zinc selenide (ZnSe), P-on-Se substitution (P_Se), spin state with total moment 1 μB for defect charge 0 and 0 μB for defect charge -1 / DFT-r2SCAN (remark: depends on the cell's size; such barriers missed their lab check, and real ones can be far lower) / Marcus activation energy for hole capture by the defect in charge state -1: 0.01 eV
Br-covered Pd(111) at a coverage of 15.3 Br atoms/nm², starting from the clean surface, removal of one surface atom as Pd(g), lateral cell area of 0.79 nm² / RPBE//r²SCAN+rVV10 (remark: not checked against measurements; a rebuilt layer, which a real surface needn't reach; an upper bound; its electronic state is in doubt; r2SCAN+rVV10's magnetism here may be an artefact) / energy required for removal at the least strongly held site found, any ligands being taken from the surface: 3.28 eV